[r²SCAN+rVV10] layered hexagonal (held flat) GaN with Ca on 4.17% of the cation sites and Sn on 4.17% of the cation sites, stress-free, one quasi-random Ga44Ca2Sn2N48 cell: mean atomic charge of Ga from Bader analysis = 1.70 e, mean atomic charge of Ca from Bader analysis = 1.42 e, mean atomic charge of Sn from Bader analysis = 2.15 e, mean atomic charge of N from Bader analysis = -1.70 e
[r²SCAN+rVV10] Ga-doped tetragonal (P42/nmc) Hf0.25Zr0.75O2 with Ga on 12.5% of cation sites and compensating vacancies on 3.12% of O sites, cell and ions relaxed to zero stress, single Zr21Hf7Ga4O62 SQS cell (remark: the tetragonal cell is distorted, and is tetragonal only on average): mean atomic charge of Ga from Bader analysis = 1.98 e, mean atomic charge of Zr from Bader analysis = 2.69 e, mean atomic charge of Hf from Bader analysis = 2.73 e, mean atomic charge of O from Bader analysis = -1.35 e
[r²SCAN+rVV10] GaN:Ca,Zr (16.7 and 16.7 cat%, respectively), layered hexagonal structure with the layers fixed flat, 0% biaxial strain relative to the wurtzite phase's (0001) plane, one Ga32Ca8Zr8N48 SQS cell: mean atomic charge of Ga from Bader analysis = 1.64 e, mean atomic charge of Ca from Bader analysis = 1.42 e, mean atomic charge of Zr from Bader analysis = 2.31 e, mean atomic charge of N from Bader analysis = -1.72 e